Compound  Symmetry  System  Method  Result
rhombohedral ordered CdTe0.8S0.2  R3m  carriers: both  HSE06  HSE06 electron effective mass along the lightest direction 0.12 m₀; HSE06 conduction-band effective mass in the heavy-mass direction 0.15 m₀; assured electron DOS mass mde calculated with the HSE06 hybrid functional 0.13 m₀; HSE06 conduction-band complexity factor 0.9; assured electron Fermi-surface complexity factor Nv*K* at the HSE06 level 0.9; min[E_CB2(k) − E_CB1(k)] for k near the CBM (HSE06) 1.08 eV
hexagonal indium sesquiselenide  P63mc  carriers: both  HSE06  HSE06 electron effective mass along the lightest direction 0.28 m₀; HSE06 conduction-band effective mass in the heavy-mass direction 0.93 m₀; assured electron DOS mass mde calculated with the HSE06 hybrid functional 1.41 m₀; HSE06 conduction-band complexity factor 7.5; assured electron Fermi-surface complexity factor Nv*K* at the HSE06 level 7.5; min[E_CB2(k) − E_CB1(k)] for k near the CBM (HSE06) 0.00 eV
rhombohedral Al6Sr6LiSbO18  R-3  carriers: electrons  HSE06  HSE06 electron effective mass along the lightest direction 0.47 m₀; HSE06 conduction-band effective mass in the heavy-mass direction 0.49 m₀; HSE06 electron DOS mass 0.47 m₀; assured electron DOS mass mde calculated with the HSE06 hybrid functional 0.47 m₀; HSE06 conduction-band complexity factor 1; assured electron Fermi-surface complexity factor Nv*K* at the HSE06 level 1
cubic NbK2SbO6  Fm-3m  carriers: electrons  HSE06  HSE06 electron effective mass along the lightest direction 0.35 m₀; HSE06 conduction-band effective mass in the heavy-mass direction 0.35 m₀; assured electron DOS mass mde calculated with the HSE06 hybrid functional 0.71 m₀; HSE06 conduction-band complexity factor 2.9; assured electron Fermi-surface complexity factor Nv*K* at the HSE06 level 2.9; min[E_CB2(k) − E_CB1(k)] for k near the CBM (HSE06) 0.66 eV
ZnInGaO4  Imma  carriers: electrons  HSE06  HSE06 electron effective mass along the lightest direction 0.25 m₀; HSE06 conduction-band effective mass in the heavy-mass direction 0.27 m₀; assured electron DOS mass mde calculated with the HSE06 hybrid functional 0.25 m₀; HSE06 conduction-band complexity factor 1; assured electron Fermi-surface complexity factor Nv*K* at the HSE06 level 1; minimum vertical separation between the two lowest conduction bands near the CBM (HSE06, up to 5 eV) 3.71 eV
orthorhombic ordered PbI1.5Cl0.5  Pmn21  carriers: electrons  HSE06  HSE06 electron effective mass along the lightest direction 0.66 m₀; HSE06 conduction-band effective mass in the heavy-mass direction 2.48 m₀; assured electron DOS mass mde calculated with the HSE06 hybrid functional 1.43 m₀; HSE06 conduction-band complexity factor 1.2; assured electron Fermi-surface complexity factor Nv*K* at the HSE06 level 1.2; min[E_CB2(k) − E_CB1(k)] for k near the CBM (HSE06) 0.04 eV
In(OH)3  R-3  carriers: electrons  HSE06  HSE06 electron effective mass along the lightest direction 0.37 m₀; HSE06 conduction-band effective mass in the heavy-mass direction 0.38 m₀; HSE06 electron DOS mass 0.37 m₀; assured electron DOS mass mde calculated with the HSE06 hybrid functional 0.37 m₀; HSE06 conduction-band complexity factor 1; assured electron Fermi-surface complexity factor Nv*K* at the HSE06 level 1
monoclinic ordered Ge0.5Si0.5As  Pm  carriers: electrons  HSE06  HSE06 electron effective mass along the lightest direction 0.11 m₀; assured electron DOS mass mde calculated with the HSE06 hybrid functional 1.35 m₀; HSE06 conduction-band complexity factor 7.9; assured electron Fermi-surface complexity factor Nv*K* at the HSE06 level 7.9; min[E_CB2(k) − E_CB1(k)] for k near the CBM (HSE06) 0.37 eV; minimum vertical separation between the two lowest conduction bands near the CBM (HSE06, up to 5 eV) 0.37 eV
Sn5PoTe4  I4/m  carriers: electrons  HSE06  HSE06 electron effective mass along the lightest direction 0.17 m₀; HSE06 conduction-band effective mass in the heavy-mass direction 0.19 m₀; assured electron DOS mass mde calculated with the HSE06 hybrid functional 1.08 m₀; HSE06 conduction-band complexity factor 14.2; assured electron Fermi-surface complexity factor Nv*K* at the HSE06 level 14.2; min[E_CB2(k) − E_CB1(k)] for k near the CBM (HSE06) 0.32 eV
HgZn2Te2I2  P-4m2  carriers: both  HSE06  HSE06 electron effective mass along the lightest direction 0.17 m₀; HSE06 conduction-band effective mass in the heavy-mass direction 0.19 m₀; HSE06 electron DOS mass 0.17 m₀; assured electron DOS mass mde calculated with the HSE06 hybrid functional 0.17 m₀; HSE06 conduction-band complexity factor 0.9; assured electron Fermi-surface complexity factor Nv*K* at the HSE06 level 0.9
rhombohedral Zn2CuLuTe3Se  R3m  carriers: electrons  HSE06  HSE06 electron effective mass along the lightest direction 0.36 m₀; HSE06 conduction-band effective mass in the heavy-mass direction 4.54 m₀; assured electron DOS mass mde calculated with the HSE06 hybrid functional 1.99 m₀; HSE06 conduction-band complexity factor 7.4; assured electron Fermi-surface complexity factor Nv*K* at the HSE06 level 7.4; min[E_CB2(k) − E_CB1(k)] for k near the CBM (HSE06) 1.35 eV